Computed values

compound & method & remark & migration barrier of the Pb_Rh–V_Rh complex in the [1-10] direction [eV] & migration barrier of the Pb_Rh–V_Rh complex in the [33-2] direction [eV] \\
\hline
Pb diffusion along the Σ11 (113)[1-10] symmetric tilt grain boundary in fcc Rh & PBEsol & the same calculation in r2SCAN missed its lab check & 1.87 & 2.61 \\